Q: What does rev-vdW-DF2 give for CH3C(C)CHC(C)CH3(ads) → CH3C(C)CHCCH3(ads) + C(ads) on Ru(0001)?
A: The C···C distance in the TS, breaking bond is 2.29 Å, the ν_imag of the transition state (magnitude, slab frozen) is 102 cm^-1, the q_Bader(ads) at the TS is -1.15 e and the ZPE difference between transition state and initial state is -0.09 eV.